Calculated properties

We ran EV93 on barium beryllium antimonide (BaBe₂Sb₂) in I4/mmm, No. 139 and found that its mean density of states in a window of roughly ±0.2 eV centred on EF is 0.071 states/eV per atom.
When GeSb₃ in R3̄m, No. 166 is calculated with SOGGA (remark: doubtful: it relaxed to a cell whose proportions differ from the given one's by over 8%), the mean density of states in a window of roughly ±0.2 eV centred on EF is 0.384 states/eV per atom.
When the Pd-Hg compound Pd₃Hg in I4/mmm, No. 139 (in the unit cell of Pd₃In) is calculated with GGA-PBEsol, the mean density of states in a window of roughly ±0.2 eV centred on EF is 1.034 states/eV per atom and the average Fermi velocity is 2.328 10⁵ m/s.
When zirconium palladium silicide (ZrPd₃Si₂) in P6/mmm, No. 191 is calculated with HISS, the mean density of states in a window of roughly ±0.2 eV centred on EF is 0.729 states/eV per atom.